{"compound": "ZnGe0.875Si0.125P2", "space_group": "I-42d, No. 122", "system": "disordered solid solution", "method": "r2SCAN meta-GGA", "mixing energy per atom (ΔE_mix) [meV/atom]": 0.5, "interaction parameter Ω [eV per shared site]": 0.020, "ρ_calc [g/cc]": 4.08, "volume in excess of the Vegard's law prediction [%]": 0.0}
{"compound": "Ca4Bi1.467Sb0.533O", "space_group": "I4/mmm, No. 139", "system": "disordered solid solution", "method": "r2SCAN+rVV10", "mixing energy per atom (ΔE_mix) [meV/atom]": 0.4, "interaction parameter Ω [eV per shared site]": 0.007, "ρ_calc [g/cc]": 5.02, "volume in excess of the Vegard's law prediction [%]": 0.0}
{"compound": "BN0.923P0.077", "space_group": "F-43m", "system": "random alloy", "method": "r2SCAN meta-GGA", "mixing energy per atom (ΔE_mix) [meV/atom]": 180.6, "interaction parameter Ω [eV per shared site]": 5.086, "ρ_calc [g/cc]": 3.45, "volume in excess of the Vegard's law prediction [%]": 1.0}
{"compound": "Ag0.733Cu0.267AlO2", "space_group": "R-3m, No. 166", "system": "disordered solid solution", "method": "r2SCAN meta-GGA", "mixing energy per atom (ΔE_mix) [meV/atom]": 10.8, "interaction parameter Ω [eV per shared site]": 0.220, "ρ_calc [g/cc]": 6.01, "volume in excess of the Vegard's law prediction [%]": 0.0}
{"compound": "Ca0.6Sr0.4Ni4O8", "space_group": "R-3m, No. 166", "system": "disordered solid solution", "method": "r2SCAN+U", "mixing energy per atom (ΔE_mix) [meV/atom]": 3.2, "interaction parameter Ω [eV per shared site]": 0.173, "net magnetic spin moment μ_spin [μB/atom]": 0.00, "ρ_calc [g/cc]": 4.39, "volume in excess of the Vegard's law prediction [%]": 0.1}
{"compound": "Ni0.75Mg0.25WO4", "space_group": "P2/c, No. 13", "system": "disordered solid solution", "method": "r2SCAN+U", "mixing energy per atom (ΔE_mix) [meV/atom]": 0.5, "interaction parameter Ω [eV per shared site]": 0.015, "net magnetic spin moment μ_spin [μB/atom]": 0.00, "ρ_calc [g/cc]": 7.66, "volume in excess of the Vegard's law prediction [%]": 0.0}
{"compound": "In0.375Ga0.625Se", "space_group": "P63/mmc, No. 194", "system": "disordered solid solution", "method": "r2SCAN+rVV10", "mixing energy per atom (ΔE_mix) [meV/atom]": 13.5, "interaction parameter Ω [eV per shared site]": 0.115, "ρ_calc [g/cc]": 5.20, "volume in excess of the Vegard's law prediction [%]": 0.3}
{"compound": "CdGe0.625Si0.375P2", "space_group": "I-42d, No. 122", "system": "disordered solid solution", "method": "r2SCAN meta-GGA", "mixing energy per atom (ΔE_mix) [meV/atom]": 1.1, "interaction parameter Ω [eV per shared site]": 0.019, "ρ_calc [g/cc]": 4.35, "volume in excess of the Vegard's law prediction [%]": 0.0}
{"compound": "Mo0.733W0.267B", "space_group": "Cmcm, No. 63", "system": "disordered solid solution", "method": "r2SCAN meta-GGA", "mixing energy per atom (ΔE_mix) [meV/atom]": -5.6, "interaction parameter Ω [eV per shared site]": -0.057, "ρ_calc [g/cc]": 10.48, "volume in excess of the Vegard's law prediction [%]": 0.0}
{"compound": "Y0.5Sr0.5Si", "space_group": "Cmcm, No. 63", "system": "disordered solid solution", "method": "r2SCAN meta-GGA", "mixing energy per atom (ΔE_mix) [meV/atom]": 83.1, "interaction parameter Ω [eV per shared site]": 0.665, "ρ_calc [g/cc]": 3.97, "volume in excess of the Vegard's law prediction [%]": -1.0}
{"compound": "Sc0.75Mn0.25B2", "space_group": "P6/mmm, No. 191", "system": "disordered solid solution", "method": "r2SCAN meta-GGA", "mixing energy per atom (ΔE_mix) [meV/atom]": 20.4, "interaction parameter Ω [eV per shared site]": 0.327, "ρ_calc [g/cc]": 3.99, "volume in excess of the Vegard's law prediction [%]": 1.0}
{"compound": "Ca0.25Ba0.75F2", "space_group": "Pnma, No. 62", "system": "disordered solid solution", "method": "r2SCAN meta-GGA", "mixing energy per atom (ΔE_mix) [meV/atom]": 27.2, "interaction parameter Ω [eV per shared site]": 0.435, "ρ_calc [g/cc]": 5.01, "volume in excess of the Vegard's law prediction [%]": 2.0}
{"compound": "Sc0.5La0.5Pd3", "space_group": "Pm-3m, No. 221", "system": "disordered solid solution", "method": "r2SCAN meta-GGA", "mixing energy per atom (ΔE_mix) [meV/atom]": 8.4, "interaction parameter Ω [eV per shared site]": 0.135, "ρ_calc [g/cc]": 9.98, "volume in excess of the Vegard's law prediction [%]": 0.2}
{"compound": "In1.5Gd0.5O3", "space_group": "Ia-3, No. 206", "system": "disordered solid solution", "method": "r2SCAN meta-GGA", "mixing energy per atom (ΔE_mix) [meV/atom]": 31.6, "interaction parameter Ω [eV per shared site]": 0.421, "net magnetic spin moment μ_spin [μB/atom]": 0.00, "ρ_calc [g/cc]": 7.21, "volume in excess of the Vegard's law prediction [%]": 0.2}
{"compound": "Al0.25Y0.75B2", "space_group": "P6/mmm, No. 191", "system": "disordered solid solution", "method": "r2SCAN meta-GGA", "mixing energy per atom (ΔE_mix) [meV/atom]": 32.3, "interaction parameter Ω [eV per shared site]": 0.517, "ρ_calc [g/cc]": 4.55, "volume in excess of the Vegard's law prediction [%]": 3.8}
{"compound": "V1.5Fe0.5O3", "space_group": "C2/c, No. 15", "system": "disordered solid solution", "method": "r2SCAN+U", "mixing energy per atom (ΔE_mix) [meV/atom]": 12.5, "interaction parameter Ω [eV per shared site]": 0.167, "net magnetic spin moment μ_spin [μB/atom]": 0.00, "ρ_calc [g/cc]": 4.98, "volume in excess of the Vegard's law prediction [%]": 0.2}
{"compound": "Mn0.5Rh0.5Sn2", "space_group": "I4/mcm, No. 140", "system": "disordered solid solution", "method": "r2SCAN meta-GGA", "mixing energy per atom (ΔE_mix) [meV/atom]": 10.4, "interaction parameter Ω [eV per shared site]": 0.125, "ρ_calc [g/cc]": 8.59, "volume in excess of the Vegard's law prediction [%]": 0.0}
{"compound": "CuAl0.125Ga0.875S2", "space_group": "I-42d, No. 122", "system": "disordered solid solution", "method": "r2SCAN meta-GGA", "mixing energy per atom (ΔE_mix) [meV/atom]": 0.3, "interaction parameter Ω [eV per shared site]": 0.012, "ρ_calc [g/cc]": 4.30, "volume in excess of the Vegard's law prediction [%]": 0.0}
{"compound": "Al0.875Mo0.125N", "space_group": "P63mc", "system": "random alloy", "method": "r2SCAN meta-GGA", "mixing energy per atom (ΔE_mix) [meV/atom]": 107.2, "interaction parameter Ω [eV per shared site]": 1.960, "net magnetic spin moment μ_spin [μB/atom]": 0.03, "ρ_calc [g/cc]": 3.83, "volume in excess of the Vegard's law prediction [%]": 1.6}
{"compound": "LuV0.25Co0.75O3", "space_group": "Pnma", "system": "random alloy", "method": "r2SCAN+U", "mixing energy per atom (ΔE_mix) [meV/atom]": -7.3, "interaction parameter Ω [eV per shared site]": -0.194, "net magnetic spin moment μ_spin [μB/atom]": 0.10, "ρ_calc [g/cc]": 9.05, "volume in excess of the Vegard's law prediction [%]": 0.7}
{"compound": "Ba0.5Sr1.5CuO3", "space_group": "Immm", "system": "random alloy", "method": "r2SCAN meta-GGA", "mixing energy per atom (ΔE_mix) [meV/atom]": 13.8, "interaction parameter Ω [eV per shared site]": 0.220, "net magnetic spin moment μ_spin [μB/atom]": 0.00, "ρ_calc [g/cc]": 5.70, "volume in excess of the Vegard's law prediction [%]": 0.2}
{"compound": "MgSi0.625Ge0.375P2", "space_group": "I-42d, No. 122", "system": "disordered solid solution", "method": "r2SCAN meta-GGA", "mixing energy per atom (ΔE_mix) [meV/atom]": 0.7, "interaction parameter Ω [eV per shared site]": 0.013, "ρ_calc [g/cc]": 2.55, "volume in excess of the Vegard's law prediction [%]": 0.0}
{"compound": "Y5GeSn3", "space_group": "Cmce, No. 64", "system": "disordered solid solution", "method": "r2SCAN meta-GGA", "remark": "The cell didn't keep the structure that is given, since it was strained by 4%, so its values are those of a distorted form", "mixing energy per atom (ΔE_mix) [meV/atom]": 13.7, "interaction parameter Ω [eV per shared site]": 0.164, "ρ_calc [g/cc]": 5.87, "volume in excess of the Vegard's law prediction [%]": 0.0}
{"compound": "Cu3Sb0.125As0.875S4", "space_group": "I-42m", "system": "random alloy", "method": "r2SCAN meta-GGA", "mixing energy per atom (ΔE_mix) [meV/atom]": 1.1, "interaction parameter Ω [eV per shared site]": 0.083, "ρ_calc [g/cc]": 4.54, "volume in excess of the Vegard's law prediction [%]": 0.0}